Crystal, Space group, System, Method, Result
HfGe4SiN8, R3m, -, SCAN+rVV10, cell volume per atom 10 Å³/atom
MoPtS2Te2, P3m1, -, rVV10, net magnetic moment μ 0.4 μB/atom
Sr2PdSe, R-3m, in the Ba2PdSe lattice, LDA, calculated energy band gap 0.7 eV
Ti4S5O, C2, -, SevenNet-l3i5 (machine-learned potential), Hill shear modulus 49.23 GPa; Hill-averaged Young's modulus 121.3 GPa; maximum zone-centre vibrational frequency of the computational cell 422.5 1/cm; Voigt-Reuss-Hill Poisson ratio ν_VRH 0.232; polycrystalline longitudinal sound velocity 6.189 km s⁻¹; vt (polycrystal) 3.655 km s⁻¹